DFT results

The (010) surface plane of ordered PbS₀.₆Te₀.₄ (space group R3̄m) (6.5 Å thin film) was studied in hybrid DFT (HSE06), where its computed E_g equals 0.24 eV.